First-principles data

- clean Si(001)-2×1, reaction Si2H6(g) → Si2H5* + H* (dissociative adsorption) at neighbouring atoms of two dimers in one row (bare Si and bare Si), 2.36 nm² cell: transition-state theory on RPBE//r²SCAN+rVV10 (remark: r2SCAN+rVV10 missed its lab check on barriers) log rate (base 10, s⁻¹ per free site) with the gas at 1 Torr as the initial state, at 400 °C -1.3, log rate (base 10, s⁻¹ per free site) with the gas at 1 Torr as the initial state, at 600 °C -0.7, log rate (base 10, s⁻¹ per free site) with the gas at 1 Torr as the initial state, at 800 °C -0.4, log rate (base 10, s⁻¹ per free site) with the gas at 1 Torr as the initial state, at 1000 °C -0.1
- amorphous SiO2 with 4.1 OH per nm², etch step (*O)3SiF + HF(g) → (*O)2SiF2 + *OH (HF breaking the Si-O back bond, with a neighbouring group of the surface as the proton's relay), at a site where one Si atom starts bonded to F at 1.58, O at 1.60, O at 1.61, O at 1.63 Å, 1.45 nm² cell: transition-state theory on r²SCAN+rVV10 (remark: this method missed its lab check on barriers; one patch of a glass that a learned potential made; one site of one small amorphous model; the reference surface relaxed to a lower form; the surface is metastable, as it has a lower form) lg(r/s⁻¹) per free surface site at 250 °C, starting from the gas at a pressure of 1 Torr 0.1, lg(r/s⁻¹) per free surface site at 600 °C, starting from the gas at a pressure of 1 Torr 0.8, log10 of the rate coefficient in s⁻¹ for crossing the activation barrier from the adsorbed state, 25 °C -1.4, log10 of the rate coefficient in s⁻¹ for crossing the activation barrier from the adsorbed state, 250 °C 4.4, log10 of the rate coefficient in s⁻¹ for crossing the activation barrier from the adsorbed state, 600 °C 7.5